Simulation summary

r2SCAN run on Sc₄ZrFe₅ intermetallic in P4/mmm (remark: doubtful: the cell's symmetry or starting geometry may have kept it from a lower structure) finished: lattice constant a = 3.228 Å, c-axis length = 16.36 Å, ρ = 5.362 g/cm3, nearest-neighbor distance averaged over all atoms = 2.791 Å, smallest first-neighbour distance of scandium = 2.788 Å, distance from scandium to the furthest atom in its first coordination sphere = 2.850 Å